Computed values

Q: What does r2SCAN+rVV10 give for a film of P6/mmm tantalum diboride (10$\bar{1}$1) on F$\bar{4}$3m gallium phosphide (110) (remark: this method failed a lab check: work of separation)?
A: The work per unit area to separate the interface into two free surfaces is 1.44 J/m^2.

Task: estimate the r2SCAN+rVV10 result for P63/mmc Ta2AlC(0001) on Fm-3m YB12(111).
Answer: work per unit area to separate the interface into two free surfaces 8.23 J/m^2, shortest distance across the interface 2.44 Å and Φ(Ta$_{2}$AlC) − Φ(YB$_{12}$) -0.747 eV

Task: estimate the r2SCAN+rVV10 result for a film of P6$_{3}$/mmc Nb$_{2}$AlC(0001) on P6$_{3}$/mmc titanium aluminum carbide 312 (0001).
Answer: work per unit area to separate the interface into two free surfaces 5.11 J/m^2, shortest distance across the interface 2.87 Å and Φ(Nb$_{2}$AlC) − Φ(Ti$_{3}$AlC$_{2}$) 0.492 eV

Q: What does r2SCAN+rVV10 give for a film of P6$_{3}$/mmc molybdenum ditelluride (0001) on P2$_{1}$2$_{1}$2$_{1}$ ZnO$_{2}$H$_{2}$(010)?
A: The work per unit area to separate the interface into two free surfaces is 0.380 J/m^2, the shortest distance across the interface is 2.85 Å and the interface dipole Δ is -0.647 eV.